DFT results

Crystal & Symmetry & Case & Functional & Remark & Result \\
\hline
HfZrO$_{4}$ & Pc & - & DFT (PBEsol) & - & CBM effective mass 1.54 m₀ \\
RuPtNi2Si2Ge2 & Pm & 1 + 1 superlattice & r2SCAN meta-GGA & doubtful: it includes the strain energy of another functional's geometry & ΔE$_{f}$ -0.42 eV atom⁻¹ \\
InGaS$_{2}$ & - & 2D form, two stacked monolayers, same orientation, sulfur above deeper-lying sulfur & r2SCAN+D3(BJ) & doubtful & CBM depth below vacuum 4.17 eV \\
Cd$_{3}$ZnS$_{2}$TeSe & Pm & 1:1 superlattice & DFT (PBE) & - & ρ$_{calc}$ 5.029 g/cc; mean nearest-neighbour (NN) spacing 2.520 Å; a 7.410 Å; b 4.293 Å; c-axis length 7.427 Å; β (conventional cell) 109.8 degrees \\
BaSrTaSnO$_{6}$ & P4/mmm & 2:2 superlattice & r2SCAN meta-GGA & - & ΔE$_{f}$ -2.81 eV atom⁻¹ \\
YInCl$_{2}$ & - & 2D form, bilayer, 180° twist, Cl on top of In & PBE+D3(BJ) & doubtful & work function φ 4.57 eV \\
MoWN$_{2}$ & P$\bar{3}$m1 & 1:1 superlattice & SCAN & doubtful: it includes the strain energy of another functional's geometry & ΔE$_{f}$ -0.32 eV atom⁻¹ \\
FeCoB$_{2}$ & Pbcm & 2:2 superlattice & DFT (PBE) & not the ground state & total magnetic moment per atom 0.25 μB/atom \\